{"formula": "rhombohedral ordered Ga₀.₅Al₀.₅N", "sg": "R3m", "xc": "PBEsol", "transverse speed of sound in a polycrystal [km/s]": 4.848, "elastic Debye temperature [K]": 722.7}